First-principles data

Ti3Si [Pm-3n] by PBEsol → formation energy -0.51 eV per atom
CuYTe2 [P3m1] by SCAN (remark: doubtful: it includes the strain energy of another functional's geometry) → formation energy -1.00 eV per atom
ZrCu6Al [P4/mmm] by rMS-RPBEl → formation energy -0.08 eV per atom
AlTa4C2As [P-6m2] by SCAN → formation energy -0.54 eV per atom
TlSnGaF6 [P3] by LDA → formation energy -2.57 eV per atom
CaAgAs [F-43m] by r²SCAN → formation energy -0.69 eV per atom
Zr2GeAsTe2 [P-4m2] by vdW-DF-cx (remark: doubtful: it includes the strain energy of another functional's geometry) → formation energy -0.90 eV per atom
ordered In0.5Al0.5As0.75P0.25 [Amm2] by mBEEF (remark: doubtful: it includes the strain energy of another functional's geometry) → formation energy -0.49 eV per atom
HgNa2Cs2P2 [R-3m] by r²SCAN → formation energy -0.42 eV per atom
Co3Mn [Pm-3m] by PET-OMat-S (machine-learned potential) → formation energy 0.04 eV per atom
YCoH6 [R-3m] by r²SCAN → formation energy -0.41 eV per atom
Au2ZnGeS4 [I-42m] by LDA → formation energy -0.30 eV per atom
ordered Sn0.2Si0.8C [I-4] by WC (remark: doubtful: it includes the strain energy of another functional's geometry) → formation energy -0.01 eV per atom
Zr3As [Pm-3n] by r²SCAN → formation energy -0.47 eV per atom
NbOClBr2 [C2] by LDA (remark: doubtful: it includes the strain energy of another functional's geometry) → formation energy -1.80 eV per atom
MgCs2C2O6 [R-3m] by AM05 (remark: doubtful: it includes the strain energy of another functional's geometry) → formation energy -1.92 eV per atom
ilmenite-type ZnSnO3 [R-3] by r²SCAN → formation energy -1.72 eV per atom
InAuTi [P6_3/mmc] by r²SCAN+rVV10 → formation energy -0.32 eV per atom
Hf2Zr2Se7Te [Pm] by SG4 (remark: doubtful: it includes the strain energy of another functional's geometry) → formation energy -1.26 eV per atom
Ba2Sr4Ni2SO7 [P-1] by GAM (remark: doubtful: it includes the strain energy of another functional's geometry) → formation energy -1.71 eV per atom
NiIr2La2 [Immm] by PBEsol → formation energy -0.53 eV per atom
RuTi2NbN4 [P3m1] by AM05 (remark: doubtful: it includes the strain energy of another functional's geometry) → formation energy -0.95 eV per atom
ordered Cd0.5Hg0.5S0.25Te0.75 [R3m] by PBEsol → formation energy -0.25 eV per atom
Hg5S2Te3 [Imm2] by r²SCAN → formation energy -0.19 eV per atom
ordered Cd0.25Zn0.25Hg0.5Se0.25Te0.75 [Cm] by optB88-vdW → formation energy -0.28 eV per atom
CuMg [Cmcm] by PET-OMAD-S (machine-learned potential) → formation energy -0.04 eV per atom
Nb5Ge [Cmmm] by HSE06 (remark: doubtful: it includes the strain energy of another functional's geometry) → formation energy -0.23 eV per atom
V3NbIr4 [I4/mmm] by r²SCAN+rVV10 → formation energy -0.53 eV per atom
Pt5CdAs [P4/mmm] by PET-OMat-S (machine-learned potential) → formation energy -0.24 eV per atom
PbSr6O8 [Fm-3m] by rev-vdW-DF2 (remark: doubtful: it includes the strain energy of another functional's geometry) → formation energy -2.63 eV per atom
ordered KIn0.5Ga0.5S2 [I-4] by SCAN (remark: doubtful: it includes the strain energy of another functional's geometry) → formation energy -1.17 eV per atom
PtRhHfSi [I-4m2] by PBEsol → formation energy -0.84 eV per atom